r2SCAN meta-GGA gives a sheet of WTe$_{2}$ a mean distance to the nearest neighbour of 2.723 Å, a height between the outermost atoms of 3.582 Å, a lattice constant a of 3.554 Å and a mean distance from the Te site to its 3 nearest neighbours of 2.723 Å. DFT (PBEsol) gives stannite-type Cu$_{2}$CdSnTe$_{4}$ ((001) plane strained biaxially by +2.4%, remaining dimensions unchanged) a mean distance to the nearest neighbour of 2.658 Å, a shortest distance from Cd to its first shell of neighbours of 2.854 Å and a longest distance from Cd to its first shell of neighbours of 2.854 Å. r2SCAN meta-GGA predicts that In2ScAlN4 [Cm] (+2% uniaxial strain along [100], other dimensions held) has a mean distance to the nearest neighbour of 2.024 Å, a shortest distance from Sc to its first shell of neighbours of 2.063 Å and a longest distance from Sc to its first shell of neighbours of 2.182 Å. DFT (PBE) gives Eu$_{3}$PBi [P$\bar{6}$m2] (lattice fixed to that of Ba$_{3}$PBi) a mean distance to the nearest neighbour of 3.207 Å and a mean distance from the Eu site to its first shell of neighbours of 3.102 Å. DFT (PBE) gives PdPt3GeSi3 [Pm] (on the lattice of PdNi3GeSi3) a mean distance to the nearest neighbour of 2.374 Å and a mean distance from the Pt site to its 10 nearest neighbours of 2.575 Å. DFT (PBEsol) gives SnSi$_{2}$O$_{6}$ [C2] (+3% [100] uniaxial strain, lateral dimensions fixed) a mean distance to the nearest neighbour of 1.661 Å, a shortest distance from O to its first shell of neighbours of 1.622 Å and a longest distance from O to its first shell of neighbours of 1.637 Å. PBE+D3(BJ) predicts that Sc$_{2}$Bi$_{2}$As$_{3}$Br$_{3}$ [C2/m] (lattice fixed to that of Sc$_{2}$Bi$_{2}$As$_{3}$I$_{3}$) has a mean distance to the nearest neighbour of 2.756 Å and a mean distance from the Br site to its first shell of neighbours of 3.100 Å. DFT (PBEsol) gives AgInCuSn [Pm] ((001) plane strained biaxially by +2.4%, remaining dimensions unchanged) a mean distance to the nearest neighbour of 2.735 Å, a shortest distance from In to its first shell of neighbours of 2.706 Å and a longest distance from In to its first shell of neighbours of 3.254 Å. r2SCAN meta-GGA gives HfW$_{2}$MoN$_{4}$ [P$\bar{3}$m1] ((10$\bar{1}$0) plane strained biaxially by +3%, remaining dimensions unchanged) a mean distance to the nearest neighbour of 2.234 Å, a shortest distance from Hf to its first shell of neighbours of 2.316 Å and a longest distance from Hf to its first shell of neighbours of 2.326 Å. DFT (PBEsol) gives a sheet of ZnTeO$_{4}$ (lattice fixed to that of ZnWO$_{4}$) a mean distance to the nearest neighbour of 1.890 Å, a height between the outermost atoms of 4.493 Å and a mean distance from the Te site to its 4 nearest neighbours of 1.896 Å. DFT (PBE) gives GaAs [P6$_{3}$mc] (lattice fixed to that of GaP) a mean distance to the nearest neighbour of 2.382 Å and a mean distance from the As site to its 4 nearest neighbours of 2.384 Å. rev-vdW-DF2 predicts that WHfS$_{2}$Te$_{2}$ [P$\bar{6}$m2] (lattice fixed to that of WMoS$_{2}$Te$_{2}$) has a mean distance to the nearest neighbour of 2.618 Å and a mean distance from the Hf site to its 6 nearest neighbours of 2.516 Å. DFT (PBEsol) gives ordered Hf$_{0.75}$Ti$_{0.25}$N [Pm$\bar{3}$m] (lattice fixed to that of Hf$_{3}$ZrN$_{4}$) a mean distance to the nearest neighbour of 2.258 Å and a mean distance from the Ti site to its 6 nearest neighbours of 2.258 Å. DFT (PBE) gives NiAl [P213] (on the lattice of PtAl) a mean distance to the nearest neighbour of 2.541 Å and a mean distance from the Ni site to its 7 nearest neighbours of 2.636 Å. DFT (PBEsol) predicts that Co3Ni4Cu3 [P3m1] (-3% biaxial strain in the (0001) plane, other dimensions held) has a mean distance to the nearest neighbour of 2.390 Å, a shortest distance from Co to its first shell of neighbours of 2.378 Å and a longest distance from Co to its first shell of neighbours of 2.498 Å. DFT (PBEsol) predicts that FeCoPtNi [Pmmm] ((010) plane strained biaxially by +1.6%, remaining dimensions unchanged) has a mean distance to the nearest neighbour of 2.563 Å, a shortest distance from Co to its first shell of neighbours of 2.563 Å and a longest distance from Co to its first shell of neighbours of 2.611 Å. DFT (PBEsol) gives Li$_{3}$Ge [Fm$\bar{3}$m] (remark: doubtful) a mean distance to the nearest neighbour of 2.686 Å, a lattice constant a of 6.203 Å and a mean distance from the Ge site to its 8 nearest neighbours of 2.686 Å. r2SCAN meta-GGA gives RuHfBa2O6 [P4/mmm, no. 123] ((001) in-plane biaxial strain of +1.6%, no out-of-plane cell relaxation) (remark: not the ground state) a mean distance to the nearest neighbour of 2.213 Å, a shortest distance from Ba to its first shell of neighbours of 2.866 Å and a longest distance from Ba to its first shell of neighbours of 2.970 Å. DFT (PBE) predicts that Co$_{4}$AlSiO$_{8}$ [F$\bar{4}$3m] (+2.4% [111] uniaxial strain, lateral dimensions fixed) has a mean distance to the nearest neighbour of 1.821 Å, a shortest distance from O to its first shell of neighbours of 1.684 Å and a longest distance from O to its first shell of neighbours of 1.797 Å. DFT (PBEsol) predicts that Pd3AuSn2 [P-3m1] (+2% uniaxial strain along [1-100], other dimensions held) has a mean distance to the nearest neighbour of 2.735 Å, a shortest distance from Sn to its first shell of neighbours of 2.677 Å and a longest distance from Sn to its first shell of neighbours of 3.160 Å. DFT (PBE) predicts that TiSiO$_{4}$ [P2$_{1}$/c] (lattice fixed to that of GeSiO$_{4}$) has a mean distance to the nearest neighbour of 1.785 Å and a mean distance from the Ti site to its 6 nearest neighbours of 1.930 Å. DFT (PBEsol) gives MnFe$_{3}$ [R$\bar{3}$m] ((11$\bar{2}$0) plane strained biaxially by +1%, remaining dimensions unchanged) a mean distance to the nearest neighbour of 2.424 Å, a shortest distance from Mn to its first shell of neighbours of 2.424 Å and a longest distance from Mn to its first shell of neighbours of 2.447 Å. r2SCAN meta-GGA predicts that a sheet of ZrSeTe has a mean distance to the nearest neighbour of 2.784 Å, a height between the outermost atoms of 3.504 Å, a lattice constant a of 3.828 Å and a mean distance from the Zr site to its 6 nearest neighbours of 2.824 Å. DFT (PBEsol) predicts that purple plague (AuAl$_{2}$) [Fm$\bar{3}$m] (lattice fixed to that of AuGa$_{2}$) has a mean distance to the nearest neighbour of 2.641 Å and a mean distance from the Al site to its 4 nearest neighbours of 2.641 Å. DFT (PBEsol) gives TiTaNb$_{2}$N$_{4}$ [P3m1] (lattice fixed to that of ZrTaNb$_{2}$N$_{4}$) a mean distance to the nearest neighbour of 2.203 Å and a mean distance from the Ti site to its 6 nearest neighbours of 2.190 Å. PBE+D3(BJ) predicts that trigonal Se [P3$_{2}$21] ((10$\bar{1}$0) plane strained biaxially by +1.6%, remaining dimensions unchanged) (remark: doubtful: the result may have an error that comes from the set-up or the analysis) has a mean distance to the nearest neighbour of 2.445 Å. DFT (PBEsol) predicts that PbPN3 [Amm2] (on the lattice of MoPN3) has a mean distance to the nearest neighbour of 1.677 Å and a mean distance from the Pb site to its 5 nearest neighbours of 2.063 Å. DFT (PBE) gives a sheet of Zr$_{2}$SnPtSe$_{8}$ (lattice fixed to that of Zr$_{2}$SnPtS$_{8}$) a mean distance to the nearest neighbour of 2.596 Å, a height between the outermost atoms of 3.374 Å and a mean distance from the Se site to its 3 nearest neighbours of 2.658 Å. DFT (PBEsol) gives TaZrC2 [R-3m] (on the lattice of TaNbC2) a mean distance to the nearest neighbour of 2.205 Å and a mean distance from the Zr site to its 6 nearest neighbours of 2.261 Å. rev-vdW-DF2 gives ordered W$_{0.5}$Mo$_{0.5}$Se$_{0.75}$Te$_{1.25}$ [P3m1] ([1$\bar{1}$00], [0001] shear strain component = +1.12%) a mean distance to the nearest neighbour of 2.643 Å, a shortest distance from Te to its first shell of neighbours of 2.720 Å and a longest distance from Te to its first shell of neighbours of 2.733 Å. DFT (PBEsol) gives a sheet of ZrSe$_{3}$ (strained +0.8% along both in-plane axes) a mean distance to the nearest neighbour of 2.551 Å, a height between the outermost atoms of 6.118 Å, a shortest distance from Zr to its first shell of neighbours of 2.728 Å and a longest distance from Zr to its first shell of neighbours of 2.858 Å. DFT (PBEsol) gives ferroelectric LiTaO3 [R3c] (+2.25% biaxial strain in the (0001) plane, other dimensions held) a mean distance to the nearest neighbour of 1.969 Å, a shortest distance from Ta to its first shell of neighbours of 1.929 Å and a longest distance from Ta to its first shell of neighbours of 2.072 Å.